B2CaO6Sn (#148) by r2SCANh => magnetic moment per atom 0.00 μB/atom
Ba2Hg3I2O4 (#12) by DFT (LDA) => density ρ 7.83 g/cm³